Calculated properties

[hybrid DFT (HSE06)] Cu2LiF5 (001) (Cmcm, #63), 14.6 Å film: largest spin moment on one atom = 0.846 μB
[DFT (PBEsol)] CuPt-ordered GaInP2 (11-20) (R3m, #160), 8.1 Å film (remark: doubtful: it includes the strain energy of another functional's geometry): surface energy = 0.71 J/m²
[DFT (PBEsol)] rhombohedral lanthanum aluminate (11-20) (R-3c, #167), 5.4 Å film: electron affinity = 2.20 eV
[PBE+D3(BJ)] MoW3S2Se6 (Pm, #6), neutral vacant W site (Va_W) (site 1 of 3), 24-atom cell: mean outward shift of the defect site's first shell of neighbours = -0.004 Å, largest shift of a host atom = 0.463 Å
[DFT (LDA)] PtHfS2Te2 (Pm, #6), two-dimensional structure, 1 layer: density of states within about 0.2 eV of the Fermi level = 0.324 states/eV per atom
[DFT (PBE)] rocksalt yttrium monoselenide (001) (Fm-3m, #225), 11.4 Å film: work function = 2.99 eV
[rVV10] Zn2Na2AsSb (P4mm, #99), Li replacing Zn (Li_Zn), 25% Li: density of states within about 0.4 eV of the Fermi level = 0.157 states/eV per atom
[HSE06@PBE] Os2P2NCl (Pc, #7): calculated band gap = 0.83 eV
[r2SCAN+rVV10] InScYN3 (Imm2, #44), Hg replacing In (Hg_In), under -1% of biaxial strain in the (100) plane, 1 in 5 (remark: doubtful): net spin moment of the cell = 0.979 μB
[DFT (PBE)] CuAgCo (010) (P21/m, #11), 4.0 Å film: mean distance to the nearest neighbour = 2.457 Å, distance between the film's outermost nuclei = 2.955 Å, shortest distance between two atoms = 2.156 Å
[PET-OMat-S+D3(BJ) (machine-learned potential)] Cd4ZnHgSSe5 (P1): bulk modulus = 52 GPa
[DFT (r2SCAN)] tetragonal γ-lithium aluminate: mean electron mass = 0.49 electron masses
[hybrid DFT (HSE06)] cesium iodide, slab cut parallel to the (110) plane, about 10 Å thick: electron affinity = 1.39 eV
[PBE+D3(BJ)] Mo3WS8 (Pmm2, #25), neutral vacant Mo site (Va_Mo) (site 2 of 3), 24-atom cell: mean outward shift of the defect site's first shell of neighbours = -0.017 Å, largest shift of a host atom = 0.028 Å
[DFT (PBE)] Sb4S3Te3, neutral S-on-Te antisite (site 1 of 3) in a sheet, 20-atom cell, from the pure elements: defect formation energy = -0.38 eV
[vdW-DF-C09] cubic rhenium trioxide (remark: doubtful): density of states within about 0.4 eV of the Fermi level = 0.276 states/eV per atom